Te substituting for Se (next to 1 Ca and 5 La) in CaLa4Se5 (I4/m) (1 in 15) was studied in N12 (remark: doubtful: it includes the strain energy of another functional's geometry), where its substitution energy equals 0.96 eV.
Within r2SCAN, the tetragonal Rb4GaI5 (100) surface (I4, No. 79) (11.2 Å slab) is found to have a nearest-neighbor distance averaged over all atoms of 3.396 Å, a slab thickness between the outermost nuclei of 10.45 Å and a shortest nearest-neighbor distance of 2.944 Å.
the tetragonal Co5GeSi4 (110) surface (P4/m, No. 83) (9.1 Å slab) was studied in BEEF-vdW, where its E_vac − E_F equals 4.87 eV.
CaMgIn (P31m) was studied in r2SCAN, where its DOS near E_F (about ±0.4 eV) equals 0.537 states/eV per atom.
the tetragonal Mg5In2Ga (100) surface (I4/mmm, No. 139) (11.1 Å slab) was studied in HSE06, where its calculated bandgap energy equals 0.00 eV.
Within BLYP, the rhombohedral Cd4HgS2Se3 (11-20) surface (R3m, No. 160) (6.4 Å slab) is found to have a calculated bandgap energy of 1.53 eV.
Within r2SCAN, monoclinic Ba2GaSe (P21/m, No. 11) is found to have a volume of 37.2 Å3/atom.
the tetragonal SrScIn (100) surface (P4/nmm, No. 129) (12.3 Å slab) was studied in r2SCAN+SOC, where its E_surf equals 0.93 J/m2.
Within HSE06, the rhombohedral RuCo2Ni (11-20) surface (R3m, No. 160) (5.1 Å slab) is found to have a calculated bandgap energy of 0.00 eV.
the tetragonal TaRu2 (001) surface (I41/amd, No. 141) (12.0 Å slab) was studied in BEEF-vdW (remark: doubtful: it includes the strain energy of another functional's geometry), where its E_surf equals 2.74 J/m2.
Zr_Bi in monoclinic YTl2BiS4 (P2/m, No. 10) (substituted fraction x = 1/4) was studied in WC (remark: doubtful: it includes the strain energy of another functional's geometry), where its substitution energy equals -2.77 eV.
Within LDA, rhombohedral Mg2Al3GaO8 (R-3m, No. 166) (remark: doubtful: it includes the strain energy of another functional's geometry) is found to have an enthalpy of formation of -3.13 eV atom⁻¹.
orthorhombic Ba3SrNi2O8 (Amm2, No. 38) was studied in PBEsol, where its Sr–neighbour distance averaged over the 9 closest atoms equals 2.660 Å.
the tetragonal Ca5Zn4Ga (101) surface (P4/mmm, No. 123) (14.2 Å slab) was studied in r2SCAN+SOC, where its DOS near E_F (about ±0.2 eV) equals 0.632 states/eV per atom.
Within r2SCAN, the orthorhombic Sr2Rh3Sb4 (001) surface (Fmmm, No. 69) (13.3 Å slab) is found to have an E_vac − E_F of 3.60 eV.
Within HSE06, triclinic Al3Ga5P4As4 (P-1, No. 2) (remark: doubtful: this method may have relaxed the cell to another structure than the given one) is found to have a volume of 18.7 Å3/atom.
Within r2SCAN+SOC, rhombohedral PdAuBi6 (R-3, No. 148) is found to have a volume of 29.2 Å3/atom.
Within mBEEF, a neutral K vacancy in K2NaBi (P63/mmc) (32-atom cell) is found to have a maximum atom-resolved spin moment of 0.083 μB.
Within vdW-DF-cx, CdZn2SeTe2 (C222) is found to have a calculated energy separation between the highest filled and lowest empty states of 0.000 eV.
Within PBEsol, Ga_Zn in tetragonal Ti3WZn2 (P4/mmm, No. 123) (substituted fraction x = 1/8) is found to have a DOS near E_F (about ±0.4 eV) of 0.830 states/eV per atom.
Within r2SCAN, the (100) surface of WRhPt (Imm2) (4.1 Å film) is found to have a nearest-neighbor distance averaged over all atoms of 2.557 Å, a slab thickness between the outermost nuclei of 2.740 Å and a shortest nearest-neighbor distance of 2.320 Å.
Within r2SCAN, C_N (next to 2 Sc and 4 Y) in monoclinic Y3Sc2InN6 (P2/m, No. 10) (substituted fraction x = 1/12) (remark: doubtful: the k-mesh, or the interpolation on it, may be too coarse) is found to have a net spin magnetisation per cell of 0.259 μB and a maximum atom-resolved spin moment of 0.136 μB.
Within r2SCAN+SOC, Ti substituting for V (site 2 of 2) in V2WMoSi8 (P2/m) (1 in 4) is found to have a DOS near E_F (about ±0.4 eV) of 0.305 states/eV per atom.
Within PBEsol+DMFT, a 2D sheet of triclinic MnAs2F12 (P-1, No. 2) (2-layer-thick film) is found to have a calculated bandgap energy of 4.91 eV.
Within PET-OMAD-S (machine-learned potential), ZrTiAs2Se2 (Imm2) is found to have a volume of 18.8 Å3/atom.
Neutral Vac_Mn in tetragonal CaMn4Al8 (I4/mmm, No. 139) (vs. pure elements, 26 atoms/cell) was studied in PBEsol (remark: doubtful), where its formation energy E_f equals 1.69 eV.
AlBP2 (Pmn21) was studied in HSE06, where its volume equals 15.6 Å3/atom.
A neutral Pt vacancy in IrPtCuAl (F-43m) (32-atom cell, from the pure elements) was studied in BEEF-vdW, where its formation energy E_f equals 1.69 eV.
The (0001) surface of MgPd4Sn2 (R-3m) (14.5 Å film) was studied in PET-OMAD-S (machine-learned potential), where its E_surf equals 0.73 J/m2.
Within HSEsol, the tetragonal Ba5AgZn4 (101) surface (P4/mmm, No. 123) (11.8 Å slab) is found to have a calculated bandgap energy of 0.00 eV.
Within HSE06, neutral Vac_Si in tetragonal BaAuIn2Si (I4mm, No. 107) (vs. pure elements, 25 atoms/cell) (remark: doubtful: it includes the strain energy of another functional's geometry) is found to have a formation energy E_f of 1.13 eV.
Within HSE06, Ir_Rh in orthorhombic CuRhSiS4 (Imma, No. 74) (substituted fraction x = 1/4) (remark: doubtful: it includes the strain energy of another functional's geometry) is found to have a substitution energy of 0.31 eV.